Computed values

With DFT-r2SCAN, we obtain for SrAlSi5O2N7 (P1, triclinic) an elastic tensor component C24 of -0.1 GPa, an elastic tensor component C25 of -3.7 GPa, an elastic tensor component C26 of -9.2 GPa, an elastic tensor component C34 of 24.9 GPa, an elastic tensor component C35 of -11.3 GPa and an elastic tensor component C36 of 0.3 GPa. Calculations on Ba2Mg3 (Fdd2, orthorhombic) with DFT-r2SCAN yield an elastic tensor component C44 of 3.1 GPa, an elastic tensor component C55 of 5.6 GPa and an elastic tensor component C66 of 12.1 GPa.